DFT results

Task: estimate the PBE result for GeHfO₃ [Amm2].
Answer: theoretical band gap 2.52 eV

Task: estimate the MACE-MPA-0+D3(BJ) (machine-learned potential) result for Cd₂HgS₃ (cadmium mercury sulfide) [Imm2] (under biaxial strain of -1.5% in the (001) plane) (remark: without LO-TO splitting).
Answer: highest Γ-point phonon frequency 280 cm-1